Simulation summary

rev-vdW-DF2//r2SCAN+rVV10 gives the reaction Zr* + 4 F* + 3 C2H6(g) → Zr vacancy + ZrF(C2H5)3(g) + 3 HF(g) at a top Zr atom (originally bonded to 6 F; already out on the surface, 6.4 Å from its lattice site) on fluorinated monoclinic ZrO2(-111), with 18.0 F per nm² (in a rebuilt form of the surface, 1.33 nm² cell) (remark: r2SCAN+rVV10 missed its lab check on which materials etch; the last uptake includes an O atom's return to its site; the surface has many rebuilt forms, and lower ones may exist; the surface is metastable, as it has a lower form) an overall reaction energy, normalised to the number of atoms removed of 9.47 eV.